Calculated properties

According to DFT-PBEsol, BaB3P5 (P-421m, tetragonal) has a bulk modulus of 80 GPa.
At the r²SCAN+U level, InMn7Ag7NdF48 (P1, triclinic) shows a bulk modulus of 29 GPa.